Ta(HF)NF on N-terminated ε-TaN(10-11)
functional: rev-vdW-DF2
shortest interfacial Ta–N bond, adsorbate Ta to surface N: 1.97 Å
shortest Ta(adsorbate)–Ta(surface) bond length: 2.89 Å
shortest interfacial N–Ta bond, adsorbate N to surface Ta: 2.12 Å
d_max(Ta-F) within the adsorbate: 2.39 Å
r(F–H) within the adsorbate: 1.02 Å
r(Ta–N) within the adsorbate: 1.90 Å